DFT results

bare W(110), reaction Mo(cht)(CO)3 → C10H7MoO3* + H* (by C-H scission; Mo(cht)(CO)3 = tricarbonyl(cycloheptatriene)molybdenum) at a full inhibitor layer of bis(dimethylamino)dimethylsilane (bound by SiMe2(NMe2)2 → SiC4H12N* + C2H6N*; 1.3 per nm²), 1.48 nm² cell by r2SCAN+rVV10 (remark: the inhibitors move aside, over an unknown barrier) → Bader net atomic charge of the reacting C at the saddle point -0.33 e, Bader net atomic charge of the reacting H at the saddle point -0.15 e
pristine Mo(110), reaction C5H14NSi* + H2O → SiMe3(NMe2) + OH* at a full inhibitor layer of (dimethylamino)trimethylsilane (bound by SiMe3(NMe2) → SiC5H14N* + ½ H2; 2.0 per nm²), 1.54 nm² cell by r2SCAN+rVV10 → Bader net atomic charge of the reacting C at the saddle point -1.26 e, Bader net atomic charge of the reacting N at the saddle point -1.43 e, Bader net atomic charge of the reacting O at the saddle point -1.21 e, Bader net atomic charge of the reacting H at the saddle point 0.51 e
bare Ru(0001), reaction AlMe3 → C3H8Al* + H* (by C-H scission; AlMe3 = trimethylaluminium) at a full inhibitor layer of acetic acid (bound by AcOH → C2H3O2* + ½ H2; 7.6 per nm²), less one molecule per cell,, 1.57 nm² cell by r2SCAN+rVV10 (remark: an unconfirmed saddle; the inhibitors move aside, over an unknown barrier) → Bader net atomic charge of the reacting C at the saddle point -0.77 e, Bader net atomic charge of the reacting H at the saddle point 0.03 e
α-cristobalite SiO2(101) with 4.9 single silanols per nm², reaction O-AlMe(OiPr)* + H → O-AlMe(OCMe2)* + H2 (hydrogen abstraction by a radical; following O-H* + AlMe2(OiPr) → O-AlMe(OiPr)* + CH4; the grafted Al is bonded to one O and one OH of the surface), 1.63 nm² cell by r2SCAN+rVV10 → Bader net atomic charge on the reacting C atom, transition state 0.53 e
pristine Cu(111), reaction [C6H12S]H* + RuO4 → [C6H12S]ORuO2(OH)* at a full inhibitor layer of hexanethiol (bound by HexSH → C6H13S* + ½ H2; 6.1 per nm²), 1.48 nm² cell by r2SCAN+rVV10 → Bader net atomic charge of the reacting C at the saddle point -0.22 e, Bader net atomic charge of the reacting H at the saddle point 0.40 e
clean TiN(100), reaction Et2S → C4H9S* + H* (by C-H scission, on the surface's metal atoms; Et2S = diethyl sulfide), 1.16 nm² cell by r2SCAN+rVV10 → Bader net atomic charge of the reacting C at the saddle point -0.30 e, Bader net atomic charge of the reacting H at the saddle point -0.20 e
4H-SiC(000-1) with all other surface sites terminated by H, reaction SiH3* + H* → SiH2* + H2(g) (elimination from an adsorbed fragment; the group's H leaves with the other site's H) at two neighbouring top atoms (C-SiH3 and C-H), 0.98 nm² cell by r2SCAN+rVV10 (remark: charges from the smooth valence density) → Bader atomic charge on the reacting C centre at the saddle point -2.51 e, Bader atomic charge on the reacting Si centre at the saddle point 2.63 e
pristine Co(0001), reaction Mo(NMe2)4 → C8H23MoN4* + H* (by C-H scission; Mo(NMe2)4 = tetrakis(dimethylamido)molybdenum), 0.84 nm² cell by r2SCAN+rVV10 (remark: crowded by its periodic images) → Bader net atomic charge of the reacting C at the saddle point 0.33 e, Bader net atomic charge of the reacting H at the saddle point -0.16 e